Simulation summary

r²SCAN run on HZO (Pc), Sr dopant on a Hf site, ordered mixed crystal finished: metastable transition level above valence band (0/-1) = 0.36 eV, metastable transition level above valence band (-1/-2) = 0.37 eV
r2SCAN with HSE06 band edges run on wurtzite boron phosphide, Be dopant on a B site, in the growth regime where the defect forms most readily finished: formation energy with Fermi level in mid gap = 0.65 eV
r²SCAN run on BaCaV₂O₇ (Pnma), (001) facet, terminated by O over O and O finished: surface energy = 0.40 J/m2
r²SCAN run on dimolybdenum nitride (Pmmn), (010) facet, terminated by Mo₂N over Mo₂N finished: surface energy = 2.70 J/m2